Calculated properties

PBEsol run on rhombohedral Cl6LiNa2Rh (R3, No. 146), neutral native Rh interstitial, 30-atom simulation cell finished: net spin magnetic moment per cell = 1 μ_B, maximum local spin moment = 1.086 μ_B
PET-OMAD-S+D3(BJ) (machine-learned potential) run on orthorhombic S4SnZr (Pmc21, No. 26) finished: bulk modulus B = 44 GPa